Task: estimate the r2SCAN result for Pt5In3 (space group Cmmm).
Answer: Drude plasma frequency 4.81 eV, rms band velocity at the Fermi level 7.04 ×10⁵ m/s, bulk resistivity × electron mean free path 16.3 ×10⁻¹⁶ Ω m², lowest free-carrier plasma energy 3.65 eV, maximum plasma frequency 5.54 eV and resistivity–mean free path product along the best axis 12.6 ×10⁻¹⁶ Ω m²

Q: What does r2SCAN give for cubic Pt2ZrGa intermetallic (space group Fm-3m, #225)?
A: The DOS at EF with SOC is 0.54 per eV per atom.

Q: What does r2SCAN shifted to the HSE06 gap give for monoclinic As2CaO8Zr (space group C2/m, #12)?
A: The direct absorption onset at α = 1 μm⁻¹ is 6.05 eV, the calculated E_onset − Eg is 1.10 eV, the direct absorption onset at α = 10 μm⁻¹ is 6.47 eV, the optical absorption coefficient for vertical transitions at a wavelength of 589 nm is 0.00 per μm and the ideal solar cell efficiency for a 0.5 μm thick absorber with direct absorption only is 0.0 %.

Q: What does r2SCAN give for YScIr (space group P-62m)?
A: The ΔEf is -0.81 eV/atom.

Task: estimate the HSE06 result for rhombohedral potassium vanadium fluoride (K4VF6) (space group R-3c, #167).
Answer: max. abs. magnetic moment per V atom (within atomic spheres) 2.28 μ_B

Task: estimate the HSE06 result for tetragonal barium iridium oxide (Ba3Ir2O7) (space group I4/mmm, #139).
Answer: max. abs. magnetic moment per Ir atom (within atomic spheres) 0.45 μ_B and max. abs. magnetic moment per O atom (within atomic spheres) 0.14 μ_B

Q: What does r2SCAN give for monoclinic Ti2Nb5Mo4 intermetallic (space group C2/m, #12)?
A: The elastic stiffness constant C11 is 294 GPa, the elastic stiffness constant C12 is 136 GPa, the elastic stiffness constant C13 is 134 GPa, the elastic stiffness constant C22 is 303 GPa, the elastic stiffness constant C23 is 125 GPa and the elastic stiffness constant C33 is 282 GPa.

Q: What does r2SCAN+U give for monoclinic CCrNaO7S (space group P2_1, #4)?
A: The average net Bader charge per Na atom is 0.91 e, the average net Bader charge per Cr atom is 1.95 e, the average net Bader charge per C atom is 2.33 e, the average net Bader charge per S atom is 4.14 e and the average net Bader charge per O atom is -1.33 e.